Simulation summary

Cr2Nb3 in P4/mmm, lattice fixed to that of W3Cr2; r²SCAN; mean NN distance 2.617 Å; first-shell ⟨d⟩ at the Nb site 2.775 Å
AlInPt in P4/nmm, +2.25% [100] uniaxial strain, lateral dimensions fixed; r²SCAN; mean NN distance 2.639 Å; minimum distance from Al to its nearest neighbors 2.551 Å; longest Al–X distance (X = first-shell neighbor) 2.577 Å
GeNbV2 in Ama2, lattice fixed to that of NbV2Si; r²SCAN; mean NN distance 2.445 Å; mean Ge-site bond distance (CN = 12) 2.702 Å
NbO4Rb3 in I-42m, biaxially strained by +4.5% in the (100) plane, cell otherwise fixed; HSE06; mean NN distance 2.251 Å; minimum distance from Rb to its nearest neighbors 2.865 Å; longest Rb–X distance (X = first-shell neighbor) 2.992 Å
As3Br2NaO4 in Amm2, lattice fixed to that of NaSb3O4Br2; HSE06; mean NN distance 2.284 Å; mean As-site bond distance (CN = 4) 2.040 Å
NbS3SeSn in P3m1, lattice fixed to that of NbPtS3Se; r2SCAN+rVV10; mean NN distance 2.520 Å; mean Sn-site bond distance (CN = 6) 2.520 Å
CrGa in Pm-3m, +1.6% [111] uniaxial strain, lateral dimensions fixed; GGA-PBEsol; mean NN distance 2.617 Å; minimum distance from Cr to its nearest neighbors 2.617 Å; longest Cr–X distance (X = first-shell neighbor) 2.654 Å
AsHf4Rh4Sb3 in P-43m, lattice fixed to that of Ti4Rh4Sb3As; HSE06; mean NN distance 2.589 Å; mean Hf-site bond distance (CN = 4) 2.603 Å
AlBi2GaN5Sc in Cm, lattice fixed to that of ScIn2AlGaN5; r²SCAN; mean NN distance 1.967 Å; mean Bi-site bond distance (CN = 4) 2.346 Å
Au2Se in Pn-3m; GGA-PBEsol (remark: doubtful); mean NN distance 2.382 Å
lanthanum scandate (LaScO3) in R-3c, lattice fixed to that of LaAlO3; GGA-PBEsol; mean NN distance 1.999 Å; mean Sc-site bond distance (CN = 6) 1.940 Å
SSeV in Pm, lattice fixed to that of TaSeS; r2SCAN+D3(BJ); mean NN distance 2.407 Å; mean V-site bond distance (CN = 6) 2.458 Å